{"compound": "NW2", "space_group": "P6_3/mmc", "method": "r²SCAN", "rms displacement along one axis at 0 K (W) [Å]": 0.025, "rms displacement along one axis at 0 K (N) [Å]": 0.049}
{"compound": "Na2O3Pd", "space_group": "C2/m", "method": "r²SCAN", "rms displacement along one axis at 0 K (Na) [Å]": 0.059, "rms displacement along one axis at 0 K (Pd) [Å]": 0.029, "rms displacement along one axis at 0 K (O) [Å]": 0.053}
{"compound": "β-BFe", "method": "r²SCAN", "rms displacement along one axis at 0 K (Fe) [Å]": 0.037, "rms displacement along one axis at 0 K (B) [Å]": 0.054}
{"compound": "ordered Na2AgAs0.5P0.5", "space_group": "Amm2", "method": "r²SCAN", "rms displacement along one axis at 0 K (Na) [Å]": 0.077, "rms displacement along one axis at 0 K (Ag) [Å]": 0.046, "rms displacement along one axis at 0 K (As) [Å]": 0.046, "rms displacement along one axis at 0 K (P) [Å]": 0.057}
{"compound": "Ba2O6RhTa", "space_group": "P6_3/mmc", "method": "r²SCAN", "rms displacement along one axis at 0 K (Ba) [Å]": 0.036, "rms displacement along one axis at 0 K (Rh) [Å]": 0.029, "rms displacement along one axis at 0 K (Ta) [Å]": 0.026, "rms displacement along one axis at 0 K (O) [Å]": 0.057}
{"compound": "C2TaZr2", "space_group": "C2/c", "method": "r²SCAN", "rms displacement along one axis at 0 K (Zr) [Å]": 0.033, "rms displacement along one axis at 0 K (Ta) [Å]": 0.026, "rms displacement along one axis at 0 K (C) [Å]": 0.051}
{"compound": "CoSc2Si2", "space_group": "C2/m", "method": "r²SCAN", "rms displacement along one axis at 0 K (Sc) [Å]": 0.044, "rms displacement along one axis at 0 K (Co) [Å]": 0.040, "rms displacement along one axis at 0 K (Si) [Å]": 0.047}
{"compound": "Heusler GeMnRh2", "space_group": "Fm-3m", "method": "r²SCAN", "rms displacement along one axis at 0 K (Rh) [Å]": 0.035, "rms displacement along one axis at 0 K (Mn) [Å]": 0.039, "rms displacement along one axis at 0 K (Ge) [Å]": 0.039}
{"compound": "GaHf3N2", "space_group": "P6_3/mmc", "method": "r²SCAN", "rms displacement along one axis at 0 K (Ga) [Å]": 0.045, "rms displacement along one axis at 0 K (Hf) [Å]": 0.027, "rms displacement along one axis at 0 K (N) [Å]": 0.050}
{"compound": "HfCo2Si2", "space_group": "I4/mmm", "method": "r²SCAN", "rms displacement along one axis at 0 K (Hf) [Å]": 0.031, "rms displacement along one axis at 0 K (Co) [Å]": 0.036, "rms displacement along one axis at 0 K (Si) [Å]": 0.042}
{"compound": "Ge3Sc5", "space_group": "P6_3/mcm", "method": "r²SCAN", "rms displacement along one axis at 0 K (Sc) [Å]": 0.046, "rms displacement along one axis at 0 K (Ge) [Å]": 0.041}
{"compound": "Cu3Au-type MnPt3", "method": "r²SCAN", "rms displacement along one axis at 0 K (Mn) [Å]": 0.041, "rms displacement along one axis at 0 K (Pt) [Å]": 0.028}
{"compound": "O6ScTeY", "space_group": "P-31c", "method": "r²SCAN", "rms displacement along one axis at 0 K (Y) [Å]": 0.036, "rms displacement along one axis at 0 K (Sc) [Å]": 0.041, "rms displacement along one axis at 0 K (Te) [Å]": 0.028, "rms displacement along one axis at 0 K (O) [Å]": 0.055}
{"compound": "Au3P11", "space_group": "Cm", "method": "r²SCAN", "rms displacement along one axis at 0 K (Au) [Å]": 0.043, "rms displacement along one axis at 0 K (P) [Å]": 0.048}
{"compound": "YbAg", "space_group": "Pm-3m", "method": "r²SCAN", "rms displacement along one axis at 0 K (Yb) [Å]": 0.038, "rms displacement along one axis at 0 K (Ag) [Å]": 0.049}
{"compound": "F6K2Ti", "space_group": "P-3m1", "method": "r²SCAN", "rms displacement along one axis at 0 K (K) [Å]": 0.064, "rms displacement along one axis at 0 K (Ti) [Å]": 0.045, "rms displacement along one axis at 0 K (F) [Å]": 0.072}
{"compound": "Ge2Mn2Y", "space_group": "I4/mmm", "method": "r²SCAN", "rms displacement along one axis at 0 K (Y) [Å]": 0.041, "rms displacement along one axis at 0 K (Mn) [Å]": 0.044, "rms displacement along one axis at 0 K (Ge) [Å]": 0.041}
{"compound": "IrMgO6Ta", "space_group": "P4_2nm", "method": "r²SCAN", "rms displacement along one axis at 0 K (Mg) [Å]": 0.049, "rms displacement along one axis at 0 K (Ir) [Å]": 0.025, "rms displacement along one axis at 0 K (Ta) [Å]": 0.028, "rms displacement along one axis at 0 K (O) [Å]": 0.053}
{"compound": "Ca2F6Mg", "space_group": "P4_2/mnm", "method": "r²SCAN", "rms displacement along one axis at 0 K (Ca) [Å]": 0.050, "rms displacement along one axis at 0 K (Mg) [Å]": 0.052, "rms displacement along one axis at 0 K (F) [Å]": 0.067}
{"compound": "B2FeMo2", "space_group": "P4/mbm", "method": "r²SCAN", "rms displacement along one axis at 0 K (Mo) [Å]": 0.029, "rms displacement along one axis at 0 K (Fe) [Å]": 0.037, "rms displacement along one axis at 0 K (B) [Å]": 0.055}
{"compound": "B2Be2FKO6Sr", "space_group": "P6_3/m", "method": "r²SCAN", "rms displacement along one axis at 0 K (K) [Å]": 0.057, "rms displacement along one axis at 0 K (Sr) [Å]": 0.043, "rms displacement along one axis at 0 K (Be) [Å]": 0.060, "rms displacement along one axis at 0 K (B) [Å]": 0.052, "rms displacement along one axis at 0 K (O) [Å]": 0.060, "rms displacement along one axis at 0 K (F) [Å]": 0.067}
{"compound": "zabuyelite (Li2CO3)", "space_group": "C2/c", "method": "r²SCAN", "rms displacement along one axis at 0 K (Li) [Å]": 0.082, "rms displacement along one axis at 0 K (C) [Å]": 0.053, "rms displacement along one axis at 0 K (O) [Å]": 0.065}
{"compound": "BiO3Rb3", "space_group": "P2_13", "method": "r²SCAN", "rms displacement along one axis at 0 K (Rb) [Å]": 0.053, "rms displacement along one axis at 0 K (Bi) [Å]": 0.038, "rms displacement along one axis at 0 K (O) [Å]": 0.073}
{"compound": "CuF6Ge", "space_group": "P-1", "method": "r²SCAN", "rms displacement along one axis at 0 K (Cu) [Å]": 0.043, "rms displacement along one axis at 0 K (Ge) [Å]": 0.037, "rms displacement along one axis at 0 K (F) [Å]": 0.063}